Calculated properties

Task: estimate the DFT-r2SCAN result for monoclinic AuTb6Sb5 [C2/m].
Answer: formation energy per atom -1.25 eV atom⁻¹

Task: estimate the DFT-r2SCAN result for orthorhombic InSmS3 [Pmc2_1].
Answer: formation energy per atom -1.58 eV atom⁻¹

Q: What does DFT-r2SCAN give for quadruple perovskite Ru4Cu3SrO12?
A: The formation energy per atom is -1.28 eV atom⁻¹.

Q: What does DFT-r2SCAN give for monoclinic HfAl48Ge11O96 [C2/m]?
A: The formation energy per atom is -2.99 eV atom⁻¹.

Q: What does DFT-r2SCAN give for monoclinic InHg2CuSe4 [Cm]?
A: The formation energy per atom is -0.39 eV atom⁻¹.

Task: estimate the DFT-r2SCAN result for orthorhombic ZrHf2As [Cmcm].
Answer: formation energy per atom -0.76 eV atom⁻¹

Task: estimate the DFT-r2SCAN result for triclinic Au4Pd7Dy [P-1].
Answer: formation energy per atom -0.39 eV atom⁻¹

Q: What does r2SCAN+rVV10 give for monoclinic Tl2KBSe3 [P2_1/m]?
A: The formation energy per atom is -0.62 eV atom⁻¹.

Q: What does r2SCAN+rVV10 give for orthorhombic ZnGeN2?
A: The formation energy per atom is -0.40 eV atom⁻¹.

Task: estimate the DFT-r2SCAN result for orthorhombic BiSn3Pr2 [Amm2].
Answer: formation energy per atom -0.71 eV atom⁻¹

Task: estimate the r2SCAN+rVV10 result for monoclinic Bi16Al31ZrSb16 [C2].
Answer: formation energy per atom -0.09 eV atom⁻¹

Task: estimate the r2SCAN+rVV10 result for monoclinic In2Y4O [P2_1/m].
Answer: formation energy per atom -1.32 eV atom⁻¹